r²SCAN gives CeNiBN [P4/nmm, #129] a V/N of 12.1 Å^3/atom.